Ru(DMBD)(CO)3/HI thermal ALD of Ru on Ru(0001) with an additional H2 pulse at the end of each cycle, doses: 10 Pa for 2 s then 100 Pa for 10 s then 100 Pa for 10 s, with 5 s purges, dmbd: 2,3-dimethylbutadiene / a mean-field microkinetic model on rev-vdW-DF2 (worse than guessing on published processes) (remark: this model missed its lab check; the model has no sink for the precursor's carbon, so any that stays limits growth; by-products leave only because the model's crowding weakens their binding; self-limited growth, with solid C favoured) / net Ru growth per cycle (300 °C) 1.3 atoms/nm² / net Ru growth per cycle (400 °C) 2.0 atoms/nm²